First-principles data

monoclinic CaYO2Cl (C2/m) by HSE06 -> calculated widest DOS gap near the Fermi level E_F 5.549 eV, calculated energy gap between occupied and unoccupied states 5.549 eV
monoclinic Ag2CdSiS3Te (Cm) by r²SCAN -> calculated widest DOS gap near the Fermi level E_F 0.959 eV, calculated energy gap between occupied and unoccupied states 0.959 eV
orthorhombic MgCd2S3 (Immm), Se(S) (site 2 of 2), 1 out of 15 by r²SCAN+D3(BJ) -> calculated widest DOS gap near the Fermi level E_F 1.071 eV, calculated energy gap between occupied and unoccupied states 1.071 eV
monoclinic NaCuMnSe2 (Cm) by HSE06 -> calculated widest DOS gap near the Fermi level E_F 1.747 eV, calculated energy gap between occupied and unoccupied states 1.747 eV, largest local magnetic moment (spin contribution) 4.398 μB